Compound; Symmetry; System; Functional; Remark; γ_surf [J/m²]
SnInAu(110) surface; F4̄3m, #216; 4.7 Å thick; r2SCAN meta-GGA; -; 0.61
Si₂C (disilicon carbide); I4̄m2, #119; (100) face, 8.1 Å thick; MACE-MPA-0 (machine-learned potential); -; 1.69
Al₂Ti₆C(111) surface; Fm3̄m, #225; 18.9 Å thick; rev-vdW-DF2; doubtful: it includes the strain energy of another functional's geometry; 2.10
Fe₃Si (triiron silicide); P6₃/mmc, #194; (0001) face, 6.1 Å thick; vdW-DF-C09; doubtful: it includes the strain energy of another functional's geometry; 2.55
LaFeSi3; I4mm; (100) surface, 6.2 Å film; GGA-PBEsol; -; 1.54
PtCo₃(100) surface; I4/mmm, #139; 7.2 Å thick; MACE-MPA-0 (machine-learned potential); -; 2.30
Hf₃CSb(100) surface; Cmcm, #63; 5.2 Å thick; r2SCAN meta-GGA; -; 2.19
BiKSTe(112̄0) surface; R3m, #160; 4.3 Å thick; DFT-LDA; doubtful: it includes the strain energy of another functional's geometry; 0.37